Simulation summary

Formula; Space group; Case; Theory; Remark; Result
SnGe₃Te₄; C2/m; under uniaxial strain of -1.6% in the [001] direction; PBEsol; -; "E(ε) − E(0) 1.689 meV/atom; uniaxial stress σ (positive in tension) -1.159 GPa"
Sn2S3Se; -; sheet; r²SCAN+rVV10; doubtful; E_vac − E_VBM 6.6 eV
CdHgTe2; P3m1; -; PBE; -; cell volume per atom 37 A^3/atom
HfNbW₂Mo₂; Imm2; -; MS2; -; electronic DOS in a window of about ±0.2 eV centered on the Fermi energy 0.537 states/eV per atom
Zn4Sn2SiGeO12; R3; at 5 GPa; rigid-ion Morse (force field); -; cell volume per atom 10 A^3/atom
AuCuSn2; P-3m1; +3.6% uniaxial strain along [0001]; PBEsol; doubtful; "longest center-to-vertex distance in the Cu coordination polyhedron 2.713 Å; average transverse strain -1.178 %"
CdSn₂ZnO₄; P4mm; 2 GPa; LDA; -; cell volume per atom 14 A^3/atom
Al2Rh; P4/mmm; on the lattice of Al2Cu; PBE; -; calculated electronic band gap 0.0 eV